Simulation summary

At the PBEsol level, Li<sub>6</sub>ZnGa<sub>2</sub> [#12] shows an avg. distance from Li to its 10 NNs of 2.906 Å.